{"formula": "Q³ α-cristobalite SiO2(101) surface (4.9 SiOH nm⁻²)", "case": "band of the Hf-O stretch of OH bonded to Hf (mixed with the bend of OH bonded to Hf; the 2nd highest in wavenumber of 3 such; one mode per cell) at the reacting site before the step Hf-O-H* + AlMe3 → Hf-O-AlMe2* + CH4 (earlier: HfCl4 binds at O-H and loses Cl as HCl, then H2O replaces the grafted group's Cl with OH, releasing HCl (three times)), 1.6 nm² per periodic cell", "xc": "rev-vdW-DF2", "remark": "not checked against measurements; less sure, as it couples to atoms that were held", "integrated IR absorption intensity per cell, polarised along the surface normal [km/mol]": 1.1}